Computed values

formula  space group  functional  remark  top optical phonon [cm-1]
CsIF6 (cesium hexafluoroiodate(V))  R-3  DFT-r2SCAN  without LO-TO splitting  565
AlMg2NaSe4  I-42m  PET-MAD-S 1.6 (machine-learned potential)  without LO-TO splitting  359
ordered Hg0.2Zn0.8Te  R3m  DFT-HSE06  without LO-TO splitting  195
La3Au  P4/mmm  PET-OMat-S (machine-learned potential)  without LO-TO splitting  93